DFT results

r²SCAN run on Zr2CN (R-3m), (11-20)-oriented surface, 8.2-Å-thick slab finished: density of states within about 0.2 eV of the Fermi level = 0.241 states/eV per atom
GGA-PBE run on Nb-W-Mo compound NbW2Mo (Imm2) finished: density of states within about 0.2 eV of the Fermi level = 0.425 states/eV per atom, mean Fermi velocity = 7.467 10⁵ m/s
GGA-PBEsol run on Ni-Ag-Cu-Al compound NiAg2Cu2Al5 (Cm) finished: density of states within about 0.2 eV of the Fermi level = 0.245 states/eV per atom
GGA-PBE run on titanium vanadium tungsten nitride (TiVW2N2) (Imm2), (100)-oriented surface, 8.4-Å-thick slab finished: density of states within about 0.2 eV of the Fermi level = 0.723 states/eV per atom